Calculations on S6Se4VW4 (P3m1, trigonal) with optB88-vdW (remark: doubtful: it includes the strain energy of another functional's geometry) yield a ΔHf of -0.61 eV/atom.
Calculations on O5SeSn2 (P-42_1c, tetragonal) with r2SCAN yield a ΔHf of -1.05 eV/atom.
Calculations on Fe2CuAl2Ga (I4/mmm) with PET-OMat-S (machine-learned potential) yield a ΔHf of -0.23 eV/atom.
With TPSS, we obtain for Ti6InGaN2 (P4/mmm) (remark: doubtful: it includes the strain energy of another functional's geometry) a ΔHf of -0.99 eV/atom.
With HSE06, we obtain for Cu2V (Immm, orthorhombic) a ΔHf of 0.20 eV/atom.
Calculations on Li4H16As3PC4O12 (P1, triclinic) with PBEsol (remark: doubtful: it includes the strain energy of another functional's geometry) yield a ΔHf of -1.00 eV/atom.
With MACE-MPA-0 (machine-learned potential), we obtain for FeRu6Zn (P4/mmm, tetragonal) a ΔHf of 0.21 eV/atom.
Calculations on As2CaCu2 (P4/nmm, tetragonal) with LDA yield a ΔHf of -0.55 eV/atom.
Calculations on BaFGaO4Pb2 (I4/mcm, tetragonal) with SevenNet-l3i5+D3(BJ) (machine-learned potential) yield a ΔHf of -1.95 eV/atom.
Calculations on cementite-type CCr3 with LDA (remark: doubtful: it includes the strain energy of another functional's geometry) yield a ΔHf of -0.16 eV/atom.
With HSE06, we obtain for Fe2NbO9Sr3 (P-3m1, trigonal) (remark: doubtful: it includes the strain energy of another functional's geometry) a ΔHf of -2.48 eV/atom.
Calculations on In6GaP7 (R3) with WC (remark: doubtful: it includes the strain energy of another functional's geometry) yield a ΔHf of -0.22 eV/atom.